Computed values

When S on Si's site next to a vacancy of Si in diamond cubic Si [Fd-3m] (charge +1, spin 1/2, about Cs symmetry, nucleus: S with 3 Si at 2.31 to 2.32 Å, part of the defect, 4.03 Å from the atom with the most spin) is calculated with PBEsol on HSE06 geometries, the C_Q(³³S) is 21.9 MHz and the integrated spin magnetization in the atom's Voronoi volume is 0.009 electrons.